{"formula": "ordered W0.5Mo0.5S0.5Se1.5", "sg": "P3m1", "case": "neutral molybdenum on the selenium site (site 3 of 6), 36-atom cell, from the pure elements", "xc": "MACE-MPA-0 (machine-learned potential)", "remark": "doubtful: it includes the strain energy of another functional's geometry", "formation energy [eV]": 3.65}